We ran r²SCAN + SOC on FePd3 (No. 166) and found that its magnetocrystalline anisotropy energy per unit volume is 0.12 MJ/m³ and its magnetocrystalline anisotropy energy is 0.043 meV per magnetic atom. We ran r²SCAN + SOC on Au2Pd9V (No. 123) and found that its magnetocrystalline anisotropy energy per unit volume is 0.096 MJ/m³ and its magnetocrystalline anisotropy energy is 0.11 meV per magnetic atom. When Al2CoIr (No. 225) is calculated with r²SCAN + SOC, the magnetocrystalline anisotropy energy per unit volume is -10.0 MJ/m³ and the magnetocrystalline anisotropy energy is -3.2 meV per magnetic atom. We ran r²SCAN + SOC on Sc6Fe2Ge (Immm) and found that its magnetocrystalline anisotropy energy per unit volume is 0.063 MJ/m³ and its magnetocrystalline anisotropy energy is 0.036 meV per magnetic atom. When Co3Fe13 (No. 38) is calculated with r²SCAN + SOC, the magnetocrystalline anisotropy energy per unit volume is 0.019 MJ/m³ and the magnetocrystalline anisotropy energy is 0.0014 meV per magnetic atom. We ran r²SCAN + SOC on AcAsMnO6 (No. 149) and found that its magnetocrystalline anisotropy energy per unit volume is 0.026 MJ/m³ and its magnetocrystalline anisotropy energy is 0.019 meV per magnetic atom. We ran r²SCAN + SOC on IrMn6Ru (No. 83) and found that its magnetocrystalline anisotropy energy per unit volume is -2.30 MJ/m³ and its magnetocrystalline anisotropy energy is -0.26 meV per magnetic atom. We ran r²SCAN + SOC on FeLaNSi (No. 129) and found that its magnetocrystalline anisotropy energy per unit volume is 0.83 MJ/m³, its magnetocrystalline anisotropy energy is 0.32 meV per magnetic atom, its anisotropy field is 5.8 T, its magnetic hardness parameter √(K/(μ₀M_s²)) is 2.82 and its theoretical maximum energy product is 26 kJ/m³.